| compound | space group | case | method | remark | result |
|---|---|---|---|---|---|
| pyrite platinum pernitride | - | biaxially strained by -1% in the (111) plane | DFT-PBEsol | - | reciprocal of the direction-averaged inverse hole effective mass 0.276 m₀; E_strained − E_unstrained 3.168 meV per atom; direction-averaged in-plane stress σip (positive for tension) -5.573 GPa |
| MgZn4S3Te2 | R3m | - | DFT-r2SCAN | - | reciprocal of the direction-averaged inverse hole effective mass 0.417 m₀ |
| KBaP | F-43m | - | DFT-r2SCAN | doubtful | reciprocal of the direction-averaged inverse hole effective mass 1.333 m₀ |
| C16H4F6P2Te2 | P-1 | - | r2SCAN+rVV10 | - | reciprocal of the direction-averaged inverse hole effective mass 1.406 m₀ |
| langasite-type Ca3Ga3Si2TaO14 | - | - | DFT-r2SCAN | doubtful | reciprocal of the direction-averaged inverse hole effective mass 3.618 m₀ |
| Li2CaGeSe4 | I-42m | - | DFT-PBEsol | - | reciprocal of the direction-averaged inverse hole effective mass 0.510 m₀; Voigt–Reuss–Hill shear modulus 16.74 GPa; Young's modulus E in the Hill approximation 43.70 GPa; C11 68.33 GPa; C12 17.56 GPa |
| AgScSe2 | P3m1 | with the lattice vectors of AgAlSe2 | DFT-PBEsol | - | reciprocal of the direction-averaged inverse hole effective mass 0.268 m₀ |
| Na4UO5 | I4/m | - | DFT (LDA) | - | reciprocal of the direction-averaged inverse hole effective mass 2.981 m₀ |
| chalcopyrite copper aluminum ditelluride | - | under uniaxial strain of -2.25% in the [001] direction | DFT-r2SCAN | - | reciprocal of the direction-averaged inverse hole effective mass 0.311 m₀; E_strained − E_unstrained 2.072 meV per atom; applied uniaxial stress (σ > 0 for tension) -0.835 GPa |
| NiAs-type magnesium telluride | P63/mmc | biaxially strained by +4.5% in the (0001) plane | DFT-PBEsol | - | reciprocal of the direction-averaged inverse hole effective mass 0.221 m₀; E_strained − E_unstrained 30.36 meV per atom; direction-averaged in-plane stress σip (positive for tension) 3.946 GPa |
| BaTeWO6 | P3 | - | MS2 | doubtful | reciprocal of the direction-averaged inverse hole effective mass 6.155 m₀ |
| urea (CH4N2O) | P-421m | at 2 GPa | r2SCAN+rVV10 | - | reciprocal of the direction-averaged inverse hole effective mass 4.330 m₀ |
| Ba2MoO5 | I4mm | - | DFT-PBEsol | doubtful | reciprocal of the direction-averaged inverse hole effective mass 7.892 m₀ |
| LaInHgS3 | Cmcm | under uniaxial strain of -1% in the [100] direction | DFT-PBEsol | - | reciprocal of the direction-averaged inverse hole effective mass 0.520 m₀; E_strained − E_unstrained 0.265 meV per atom; applied uniaxial stress (σ > 0 for tension) -0.300 GPa |
| rutile SnO2 | P42/mnm | -1.5% biaxial strain in the (100) plane | DFT-PBEsol | - | reciprocal of the direction-averaged inverse hole effective mass 1.692 m₀; E_strained − E_unstrained 4.395 meV per atom; direction-averaged in-plane stress σip (positive for tension) -3.830 GPa |
| SbAlAs2 | P3m1 | - | TASK | - | reciprocal of the direction-averaged inverse hole effective mass 0.259 m₀ |
| wurtz-stannite AgCd2GaS4 | - | - | PBEsol+D3(BJ) | - | reciprocal of the direction-averaged inverse hole effective mass 0.413 m₀ |
| AlHf2NbO8 | I-4m2 | - | SCAN | - | reciprocal of the direction-averaged inverse hole effective mass 2.115 m₀; 50th-percentile optical transition energy 8.660 eV |
| LiLuNiPb | F-43m | +1.5% biaxial strain in the (001) plane, other dimensions held | DFT-PBEsol | doubtful: the gap is so narrow that the bands may be inverted | reciprocal of the direction-averaged inverse hole effective mass 0.229 m₀ |
| C16H2Br2F10N4 | P-1 | P = 4 GPa | AM05 | - | reciprocal of the direction-averaged inverse hole effective mass 2.015 m₀ |
| Cs4Rb4ZnHgBi4 | C2/m | P = 1.5 GPa | DFT-PBEsol | doubtful | reciprocal of the direction-averaged inverse hole effective mass 0.931 m₀ |
| Ca3ZnO4 | Amm2 | - | DFT-r2SCAN | doubtful | reciprocal of the direction-averaged inverse hole effective mass 4.281 m₀ |
| carbon dioxide | P42/mnm | P = 2 GPa | rVV10 | doubtful: two programs disagree under rVV10 | reciprocal of the direction-averaged inverse hole effective mass 2.358 m₀ |
| V2MoO8 | Cmm2 | under uniaxial strain of +0.75% in the [100] direction | DFT-r2SCAN | - | reciprocal of the direction-averaged inverse hole effective mass 1.929 m₀; E_strained − E_unstrained 0.586 meV per atom; applied uniaxial stress (σ > 0 for tension) 1.780 GPa |